Simulation summary

Task: estimate the r2SCAN+rVV10 with HSE06 band edges result for a tetragonal Ba4Sb2O (101)/NaCl-type KI (100) heterostructure.
Answer: VBO (Ba4Sb2O − KI) 2.90 eV and CBO (Ba4Sb2O − KI) -0.859 eV

Task: estimate the r2SCAN+rVV10 result for F-43m CdTe(110) on P-43m Cu3TaTe4(110).
Answer: work of separation 0.501 J m-2, shortest interatomic distance across the interface 2.49 Å and interface dipole potential 0.246 eV

Task: estimate the r2SCAN+rVV10 result for monoclinic TaSb2 (20-1) on orthorhombic GeAsSe (001) (remark: this method failed a lab check: work of separation).
Answer: work of separation 0.307 J m-2

Q: What does r²SCAN give for Ti2GaGe3(102) surface (Amm2)?
A: The surface energy per unit area is 1.41 J m-2.